monoclinic Cs₃K₂TlF₆ (cesium potassium thallium fluoride) in C2/m, no. 12 was studied in r2SCAN, where its electron density of states mass equals 1.2 m_e, its effective density of conduction states at 300 K equals 3.5e+19 per cm³, its distance to the next conduction band equals 0.72 eV, its hole mass equals 3.7 m_e, its hole density of states mass equals 5.4 m_e and its effective density of valence states at 300 K equals 3.2e+20 per cm³.

Within r2SCAN, Ba4Fe3S6F4 in Pnma is found to have an energy above hull of 1 meV/atom, a cohesive energy of 4.88 eV/atom and a density of 4.53 g/cm³.

Zr9C2N4 in P-3c1 was studied in r2SCAN, where its nearest neighbours (Zr–N) equals 2.28 Å and its nearest neighbours (Zr–C) equals 2.29 Å.

Within r2SCAN+rVV10 shifted to the HSE06 gap, monoclinic GaHSe in Cm, no. 8 is found to have a refractive index at long wavelengths of 2.36, an electronic permittivity of 5.58, a refractive index at 589 nm of 2.51, a birefringence at long wavelengths of 0.142, a birefringence at 589 nm of 0.151 and a Abbe number of 12.

orthorhombic ZnMn₁₁O₁₆ (zinc manganese oxide) in C222, no. 21 was studied in r2SCAN+U, where its bulk over shear modulus equals 2.76, its longitudinal sound speed equals 6.63 km/s, its transverse sound speed equals 3.28 km/s, its mean sound speed equals 3.68 km/s, its Debye temperature equals 490 K and its minimum lattice thermal conductivity equals 1.5 W/(m K).

Within r2SCAN, orthorhombic La₄InN (lanthanum indium nitride) in Cmcm, no. 63 is found to have an interband ε2 (3 eV) of 8.7 and an interband ε2 (5 eV) of 6.7.

hexagonal NaAsO₃NH₃ in P6₃, no. 173 was studied in r2SCAN, where its distance to the next valence band equals 0.00 eV.

Within r2SCAN+rVV10, triclinic C₄H₁₂BKO₁₂Sr in P1, no. 1 is found to have an electrons per atom (filled shells, C 2p) of 2.2, a band centre from the valence band top (filled shells, C 2p) of -5.66 eV, an electrons per atom (filled shells, O 2p) of 4.9 and a band centre from the valence band top (filled shells, O 2p) of -3.40 eV.

Within r2SCAN+rVV10, C10H18BF3NO3PS in P-1 is found to have a field gradient Vzz (B) of 2.17 ×10²¹ V/m², a field gradient's asymmetry (B) of 0.82, a quadrupole coupling size (B) of 2.13 MHz, a highest NQR line (B) of 1.18 MHz, a field gradient Vzz (P) of -3.99 ×10²¹ V/m² and a field gradient's asymmetry (P) of 0.11.

monoclinic SrNiSb (strontium nickel antimonide) in C2/m, no. 12 was studied in r2SCAN+rVV10, where its wavelength (dip in reflectance) equals 400 nm and its reflectance (dip in reflectance) equals 28 %.

Nb6MoNi in I4/mmm was studied in r2SCAN, where its plasma frequency equals 4.60 eV, its rms Fermi velocity equals 4.52 ×10⁵ m/s, its resistivity times mean free path equals 11.6 ×10⁻¹⁶ Ω m², its lowest plasma frequency equals 3.80 eV, its highest plasma frequency equals 4.96 eV and its resistivity times mean free path along best axis equals 10.2 ×10⁻¹⁶ Ω m².

tetragonal intermetallic LaHfIr₂Zn in I-4m2, no. 119 was studied in r2SCAN, where its elastic constant (C11) equals 165 GPa, its elastic constant (C12) equals 105 GPa, its elastic constant (C13) equals 121 GPa, its elastic constant (C33) equals 206 GPa, its elastic constant (C44) equals 11.9 GPa and its elastic constant (C66) equals 49.3 GPa.